When the etch step (*O)3Si(OSi(CH3)3) + HF(g) + HF(g) → (*O)2SiF(OSi(CH3)3) + *OH + HF(g) (HF breaking the Si-O back bond, with a second HF as the proton's relay) on amorphous SiO$_2$ terminated by -OSi(CH₃)₃ at 2.1 nm⁻² and -OH at 2.1 nm⁻² (reaction site: Si, initial bonds to O: 1.60, 1.60, 1.66 and 1.66 Å, bond broken: 1.66 Å, cell area: 1.45 nm²) is calculated with RPBE//r2SCAN+rVV10 (remark: not checked against measurements; a better way to the gas may need less; one patch of a glass that a learned potential made; one site of one small amorphous model; the reference surface relaxed to a lower form), the desorption energy of the gas-phase product is 0.28 eV.